According to BEEF-vdW, Na(i) in Na16W5Mo3O32 in P-43m has a binding energy for single-Na insertion of -2.08 eV, a single-Na insertion potential of -2.08 V, a change in cell volume induced by one extra sodium atom of 23.6 Å³, a total magnetic moment of the cell with one extra Na atom relative to the pristine cell of 1 μB and a potential at which sodium uptake begins of -2.08 V.